crystal, symmetry, functional, enthalpy of formation [eV atom⁻¹]
Ag₃MnO₄, #218, r2SCAN+U, -0.7
Rb₂TlNbSe₄, #121, r2SCAN+rVV10, -1.1
Li4Ti3O8, C2, r²SCAN, -2.9
Mg₅Be₃B₁₂, #10, GGA-PBE, -0.1
RbNi₂P₂, #15, r2SCAN+rVV10, -0.6
Li₂HfN₂, #51, r²SCAN, -1.3
ThNiSi, I41md, BEEF-vdW, -0.8
K₂LiYBi₂, #72, r2SCAN+rVV10, -0.7